Calculated properties

HSE06 gives Sr2AuZn4Sn3 intermetallic (C222, No. 21) a N(E) within ~0.4 eV of E_F of 0.268 states/eV per atom.

HSE06 predicts that a (110)-oriented surface of Cs3IrH6 (cesium iridium hydride) (Fm-3m, No. 225) (12.7 Å film) has a VBM depth below vacuum of 3.9 eV.

r²SCAN gives the (110) surface of Ca2ZnGa6 (C2/m) (15.1 Å film) a ⟨d_NN⟩ of 2.698 Å, an extent of the slab's atomic coordinates along the surface normal of 14.35 Å and a shortest interatomic distance of 2.532 Å.

HSE06 predicts that the (100) surface of Ga2AlAs3 (C2) (6.0 Å film) has a ⟨d_NN⟩ of 2.444 Å, an extent of the slab's atomic coordinates along the surface normal of 4.475 Å and a shortest interatomic distance of 2.431 Å.

PBEsol predicts that Lu4O3S5 (Cm, No. 8) has an ε_∞ (isotropic average) of 6.131 and a directionally averaged long-wavelength refractive index of 2.476.

r²SCAN predicts that a (11-20)-oriented surface of RaWF6 (radium tungsten fluoride) (R-3m, No. 166) (11.4 Å film) has a specific surface energy of 0.3 J m⁻².

HISS predicts that a (100)-oriented surface of HOSeY (P21/m, No. 11) (20.6 Å film) has an electron affinity (EA) of 2.5 eV.

PBEsol predicts that a (010)-oriented surface of AsScTe (Pnma, No. 62) (5.8 Å film) has a WF of 4.4 eV.

PBEsol predicts that Pt3Ge4 (platinum germanide) (C2/m, No. 12) has a lattice parameter a of 6.883 Å, a cell length b of 3.989 Å, a c lattice constant of 9.194 Å, a mass per unit volume of 11.90 g/cm^3, a ⟨d_NN⟩ of 2.538 Å and a Pt–neighbour distance averaged over the 8 closest atoms of 2.617 Å.

PBEsol predicts that Sc2In3GaN6 (scandium indium gallium nitride) (C2/m, No. 12) (remark: doubtful) has an average electron effective mass of 0.22 mₑ.

HSE06+D3(BJ) gives O substituting for S in InSbS (C2/m) (1 in 12) a theoretical widest band gap in the vicinity of the Fermi level of 1.364 eV and a theoretical occupied-unoccupied gap of 1.364 eV.

PBEsol gives a (11-20)-oriented surface of SrAu3 intermetallic (R-3m, No. 166) (4.7 Å film) a WF of 4.7 eV.

r²SCAN gives Co2Ni3 intermetallic (C2/m, No. 12) an incompressibility of 218 GPa.

HSE06 gives a (100)-oriented surface of SrInAlTe4 (strontium indium aluminum telluride) (P4/nbm, No. 125) (4.1 Å film) a VBM depth below vacuum of 5.9 eV.

LDA gives a (110)-oriented surface of CN3Nb2Ti2 (P4/mmm, No. 123) (10.8 Å film) (remark: doubtful: it includes the strain energy of another functional's geometry) a specific surface energy of 1.8 J m⁻².

rSCAN gives As2S4Sr (P1, No. 1) a formation energy from the elements of -0.8 eV/atom.